DFT results

Crystal & Symmetry & Functional & Remark & Mean electron mass [electron masses] \\
\hline
ZnIn$_{4}$P$_{4}$O & No. 160 & r2SCAN & doubtful: the gap is so narrow that the bands may be inverted & 0.06 \\